intermetallic PrRhSn (P-62m, No. 189); r²SCAN; praseodymium 5d occupation number per atom: 2.2; band center ε_5d − E_F of occupied Pr states: -2.24 eV; rhodium 4d occupation number per atom: 8.4; band center ε_4d − E_F of occupied Rh states: -2.20 eV; tin 5s occupation number per atom: 1.3; band center ε_5s − E_F of occupied Sn states: -7.59 eV